Simulation summary

When tetragonal YSc2ZrO [#123] is calculated with DFT-r2SCAN, the volume is 20.0 A^3/atom.
When AgMn2Cl6 [P-31m] is calculated with r2SCAN+U, the saturation magnetization is 0.52 T and the electron spin polarisation at ε_F is 100 %.
We ran DFT-r2SCAN on orthorhombic Cu2PdSe4 [#74] and found that its real part of the dielectric function at 633 nm is -4.6 and its Im(ε) at 633 nm is 16.
When tetragonal Mn2Ni3Zn [#123] is calculated with DFT-r2SCAN, the unscreened Drude ħω_p is 5.94 eV, the lowest plasmon energy is 14.30 eV, the −ε′/ε″ (633 nm) is 0.17, the fraction of incident sunlight absorbed by an opaque specimen is 40 %, the luminous transmittance T_lum for a 10 nm thin film is 33 % and the width of the energy range where the principal components of Re ε differ in sign is 0.00 eV.
We ran DFT-HSE06 on TaOBr3 [C2/m] and found that its computed smallest valence-to-conduction band separation at the same k-point is 3.42 eV, its computed band gap including spin-orbit coupling is 3.27 eV and its computed direct gap E_g,dir with spin-orbit coupling included is 3.27 eV.
When monoclinic LiYb2OsO6 [#14] is calculated with DFT-HSE06, the computed smallest valence-to-conduction band separation at the same k-point is 2.61 eV.
When Rb2NaAgF6 [Fm-3m] is calculated with DFT-r2SCAN, the energy above hull (E_hull) is 0.0 meV atom⁻¹, the crystal binding energy relative to isolated atoms is 3.44 eV atom⁻¹ and the density ρ is 4.32 g cm⁻³.
We ran DFT-r2SCAN on LaSc(PO4)2 [P-3m1] and found that its m_e* (DOS) is 2.9 m_0, its effective density of states in the conduction band at 300 K is 1.2e+20 per cm³, its energy offset of the second conduction band from the first is 0.26 eV, its valence-band hole effective mass is 2.2 m_0, its hole DOS effective mass is 3.5 m_0 and its effective density of states in the valence band at 300 K is 1.6e+20 per cm³.
We ran r2SCAN+rVV10 on triclinic K2CdSb(SH)S3 [#2] and found that its m_e* (DOS) is 2.5 m_0, its effective density of states in the conduction band at 300 K is 1e+20 per cm³, its energy offset of the second conduction band from the first is 0.10 eV, its valence-band hole effective mass is 2.7 m_0, its hole DOS effective mass is 5.4 m_0 and its effective density of states in the valence band at 300 K is 3.1e+20 per cm³.
We ran DFT-r2SCAN on CuFe2InSe4 [I-42m] and found that its AFM–PM transition temperature T_N is 280 K, its MFA critical temperature T_c is 490 K, its T_CW is -512 K, its magnon bandwidth is 68 meV, its maximum spin wave speed c_max is 30 km s⁻¹ and its lowest magnon propagation speed is 11 km s⁻¹.
We ran r2SCAN+U+rVV10 shifted to the HSE06 gap on monoclinic Ti3OCl7 [#8] and found that its long-wavelength index of refraction is 1.95, its ε_inf is 3.80, its refractive index at a wavelength of 589 nm is 2.01, its double refraction at long wavelengths is 0.132, its Δn at 589 nm is 0.165 and its direct absorption onset at α = 1 μm⁻¹ is 2.64 eV.
When tetragonal Pd9CuGa2 [#123] is calculated with DFT-r2SCAN, the magnitude of e²qQ/h at the Ga site is 1.74 MHz and the highest NQR transition frequency for Ga is 0.870 MHz.
When LaYInGa [F-43m] is calculated with DFT-r2SCAN, the reflection dip wavelength λ_dip is 480 nm and the dip reflectance is 60 %.
We ran r2SCAN+rVV10 on orthorhombic BiMnSn2Se5 [#36] and found that its G-modulus is 9.7 GPa, its E is 25.4 GPa, its Poisson ratio (ν) is 0.32, its density ρ is 6.17 g cm⁻³, its bulk modulus under hydrostatic loading is 22.5 GPa and its universal anisotropy index (5G_V/G_R + K_V/K_R − 6) is 1.1.
When face-centered cubic gadolinium metal is calculated with DFT-r2SCAN, the enthalpy of formation is 0.06 eV atom⁻¹.
When antiperovskite Ni3CdN is calculated with DFT-r2SCAN (remark: metallic, and in good metals electrons carry most of the heat), the κ_e (Wiedemann–Franz, 300 K) is 18 W/(m·K), the ratio of bulk to shear moduli (K/G) is 2.75, the speed of longitudinal sound waves is 5.78 km s⁻¹, the transverse sound velocity is 2.86 km s⁻¹, the mean sound velocity v_m is 3.21 km s⁻¹, the Debye temperature is 428 K and the minimum lattice thermal conductivity is 1.3 W/(m·K).
When tetragonal Ti3VZn2 [#123] is calculated with DFT-r2SCAN, the average Ti Bader charge is 0.97 e, the average V Bader charge is -0.65 e and the average Zn Bader charge is -1.14 e.
We ran DFT-r2SCAN on orthorhombic KSrAsO4 [#19] and found that its EFG tensor eigenvalue V_zz for K is 1.34 ×10²¹ V/m², its asymmetry parameter of the electric field gradient at K is 0.84, its magnitude of e²qQ/h at the K site is 1.96 MHz, its highest NQR transition frequency for K is 1.09 MHz, its EFG tensor eigenvalue V_zz for Sr is 3.85 ×10²¹ V/m² and its asymmetry parameter of the electric field gradient at Sr is 0.62.
We ran DFT-r2SCAN on triclinic Sr4Co3C5 [#2] and found that its pressure coefficient of the band gap dE_g/dP is -9.7 meV/GPa, its computed volumetric deformation potential of the energy gap is 0.67 eV, its computed slope of the minimum direct gap vs. ln(V/V_0) is 1.12 eV, its log-log slope of magnetic moment versus volume is 1.13 and its bulk modulus under hydrostatic loading is 68.9 GPa.
When Na3MoO4(IO3) [P-1] is calculated with DFT-r2SCAN, the energy above hull (E_hull) is 4 meV atom⁻¹, the crystal binding energy relative to isolated atoms is 4.20 eV atom⁻¹, the density ρ is 3.66 g cm⁻³ and the formation energy per atom including spin-orbit coupling is -1.695 eV atom⁻¹.
We ran DFT-r2SCAN on orthorhombic Ni2PdB [#63] and found that its reflectance at 450 nm is 51 %, its reflectance at 550 nm is 61 %, its reflectance at 633 nm is 64 % and its reflectance at 650 nm is 65 %.
We ran DFT-r2SCAN on rhombohedral Sc4NiRh2Au [#166] and found that its volume is 17.1 A^3/atom.
We ran DFT-r2SCAN on trigonal platinum monoboride (PtB) [#164] and found that its Pt 5d PDOS at E_F (states/eV/Pt atom) is 0.078 and its B 2p PDOS at E_F (states/eV/B atom) is 0.037.
We ran DFT-r2SCAN on CaZn9In2 [R-3m] and found that its average Ca Bader charge is 1.35 e, its average Zn Bader charge is -0.17 e and its average In Bader charge is 0.07 e.